Calculations on Al(N(CH3)2)I2 adsorbed on Al/Cu-terminated η2-CuAl(001) (axes b < c < a) with rev-vdW-DF2 yield a smallest bond length between Al of the adsorbate and Cu of the surface of 2.36 angstrom, a shortest bond from adsorbate Al to surface Al of 2.83 angstrom, a smallest bond length between N of the adsorbate and Al of the surface of 2.01 angstrom, a smallest bond length between I of the adsorbate and Al of the surface of 2.83 angstrom, an intra-adsorbate Al–N bond length of 1.99 angstrom and an intra-adsorbate C–N bond length of 1.48 angstrom.